Computed values

compound  space group  system  functional  remark  binding energy of interstitial O to the vacancy (positive if they attract, without zero-point energy) [eV]  binding energy of interstitial O to the vacancy (positive if they attract, with zero-point energy) [eV]
W2C (tungsten semicarbide)  No. 162  O bound to the C vacancy, most stable C vacancy site, O with 4 W and 2 C neighbors  r²SCAN  not checked against measurements; includes the vacancy's move to another kind of site  0.70  0.69
TaB2  P6/mmm  O trapped at a vacancy of Ta, O next to 2 B  r²SCAN  not checked against measurements; the real crystal is probably full of vacancies, unlike this ideal one  0.92  0.93